formula	symmetry	case	method	result
NiO (nickel monoxide)	F-43m	-	DFT-LDA	net magnetic moment μ 0.61 μB/atom
Mo1 Se1 Te1	-	ultrathin sheet	WC	theoretical energy band gap 1.41 eV